Computed values

DFT (PBE) gives monoclinic ordered Mg0.125Zn0.875O (Pm, monoclinic) (-1% [001] uniaxial strain) a directional harmonic mean hole mass ⟨1/mh*⟩⁻¹ of 0.554 mₑ, an E_strained − E_unstrained of 0.428 meV atom⁻¹ and a uniaxial stress (+ tensile, − compressive) of -1.166 GPa.
LAK predicts that α-quartz germanium(IV) oxide (+2% equibiaxial strain in (0001)) (remark: doubtful) has a directional harmonic mean hole mass ⟨1/mh*⟩⁻¹ of 4.273 mₑ.
DFT (LDA) predicts that trigonal TiSiC2 (P3m1, trigonal) (+2% equibiaxial strain in (0001)) has a directional harmonic mean hole mass ⟨1/mh*⟩⁻¹ of 1.400 mₑ, an E_strained − E_unstrained of 10.65 meV atom⁻¹ and an average in-plane stress (tensile positive) of 7.178 GPa.
BLYP gives tetragonal Ca2TiSnO6 (P4/mmm, tetragonal) a directional harmonic mean hole mass ⟨1/mh*⟩⁻¹ of 1.116 mₑ.
DFT (PBEsol) predicts that monoclinic ScCu2InO4 (C2/m, monoclinic) (+3% axial strain along [001] at fixed cross-section) (remark: doubtful) has a directional harmonic mean hole mass ⟨1/mh*⟩⁻¹ of 3.893 mₑ.
DFT (LDA) predicts that Mo2SSe2Te (P3m1) (+1.5% biaxial strain in the (0001) plane) has a directional harmonic mean hole mass ⟨1/mh*⟩⁻¹ of 0.871 mₑ.
DFT (LDA) predicts that Zn5S3Se2 (R3m) (+3% shear strain between [11-20] and [1-100]) has a directional harmonic mean hole mass ⟨1/mh*⟩⁻¹ of 0.355 mₑ.
DFT (r2SCAN) gives tetragonal NaTaSO2 (P4/mmm, tetragonal) (remark: doubtful) a directional harmonic mean hole mass ⟨1/mh*⟩⁻¹ of 0.546 mₑ.
DFT (r2SCAN) gives monoclinic ordered CdS0.6Se0.4 (Cm, monoclinic) a directional harmonic mean hole mass ⟨1/mh*⟩⁻¹ of 0.307 mₑ.
LAK gives orthorhombic MgSc2HfO6 (Imm2, orthorhombic) (remark: doubtful) a directional harmonic mean hole mass ⟨1/mh*⟩⁻¹ of 1.480 mₑ.
DFT (PBE) gives rhombohedral rubidium hexafluoroarsenate(V) (RbAsF6) (R-3, rhombohedral) (-0.8% [0001] uniaxial strain) (remark: doubtful) a directional harmonic mean hole mass ⟨1/mh*⟩⁻¹ of 6.957 mₑ.
DFT (PBE) gives monoclinic Y2HfTiO7 (Cm, monoclinic) (+1% equibiaxial strain in (100)) a directional harmonic mean hole mass ⟨1/mh*⟩⁻¹ of 1.521 mₑ.
DFT (PBEsol) gives tetragonal Cs2PbSnCl6 (P4/mmm, tetragonal) a directional harmonic mean hole mass ⟨1/mh*⟩⁻¹ of 0.116 mₑ.
DFT (LDA) gives HfZrCl8 (P2) (-1% biaxial strain in the (100) plane) (remark: doubtful) a directional harmonic mean hole mass ⟨1/mh*⟩⁻¹ of 1.797 mₑ.
DFT (PBEsol) gives trigonal MgCd5S6 (P31m, trigonal) (+2% [0001] uniaxial strain) a directional harmonic mean hole mass ⟨1/mh*⟩⁻¹ of 0.398 mₑ, an E_strained − E_unstrained of 1.902 meV atom⁻¹ and a uniaxial stress (+ tensile, − compressive) of 1.363 GPa.
DFT (PBEsol) gives hexagonal Ga2AlN3 (P63mc, hexagonal) (-3% biaxial strain parallel to (10-10), zero out-of-plane strain) a directional harmonic mean hole mass ⟨1/mh*⟩⁻¹ of 0.620 mₑ, an E_strained − E_unstrained of 31.14 meV atom⁻¹ and an average in-plane stress (tensile positive) of -15.74 GPa.
DFT (LDA) predicts that monoclinic SnPbGe2Se4 (Pm, monoclinic) (+2.25% equibiaxial strain in (001)) has a directional harmonic mean hole mass ⟨1/mh*⟩⁻¹ of 0.439 mₑ, an E_strained − E_unstrained of 6.832 meV atom⁻¹ and an average in-plane stress (tensile positive) of 1.903 GPa.
DFT (PBEsol) gives rhombohedral SrPbCl4 (R-3m, rhombohedral) (remark: doubtful) a directional harmonic mean hole mass ⟨1/mh*⟩⁻¹ of 1.276 mₑ.
DFT (r2SCAN) predicts that YLuTa2O8 (P2) (-2.4% biaxial strain in the (010) plane) has a directional harmonic mean hole mass ⟨1/mh*⟩⁻¹ of 2.140 mₑ, an E_strained − E_unstrained of 17.77 meV atom⁻¹ and an average in-plane stress (tensile positive) of -9.553 GPa.
rev-vdW-DF2 gives Ge4SSe3 (Pm) (+3.6% biaxial strain in the (001) plane) a directional harmonic mean hole mass ⟨1/mh*⟩⁻¹ of 0.694 mₑ, an E_strained − E_unstrained of 15.08 meV atom⁻¹ and an average in-plane stress (tensile positive) of 2.729 GPa.
GLLB-SC gives tetragonal CsPbBrCl2 (P4/mmm, tetragonal) (-1% equibiaxial strain in (100)) a directional harmonic mean hole mass ⟨1/mh*⟩⁻¹ of 0.210 mₑ.
DFT (PBEsol) predicts that hexagonal Sc2InGaO6 (P-6m2, hexagonal) has a directional harmonic mean hole mass ⟨1/mh*⟩⁻¹ of 1.194 mₑ.
rev-vdW-DF2 gives MgSn3O4 (P4mm) a directional harmonic mean hole mass ⟨1/mh*⟩⁻¹ of 0.993 mₑ.
DFT (PBE) gives tetragonal silver metaborate (AgBO2) (I-42d, tetragonal) (remark: doubtful) a directional harmonic mean hole mass ⟨1/mh*⟩⁻¹ of 2.342 mₑ.